crystal & system & theory & remark & ground-state Bader charge of F [e] & q$_{Bader}$(F) with the core hole (hole charge included) [e] \\
\hline
fluorinated ($\bar{1}$11) face of monoclinic-phase HfO$_{2}$ carrying 18.3 fluorine atoms per square nanometer & surface F atom (bonded to 2 Hf; 3.3 Å below the adsorbate-free surface's top heavy atom) beside adsorbed atomic O, adsorbed at a surface density of 0.76 × 10¹⁴ per cm² & r2SCAN on r2SCAN+rVV10 geometries & the surface is metastable, as it has a lower form; a bond of the surface opens & -0.76 & -0.03 \\